Li2Cd3SiAs4 (C2) was studied in DFT-HSE06, where its theoretical least direct gap equals 0.91 eV.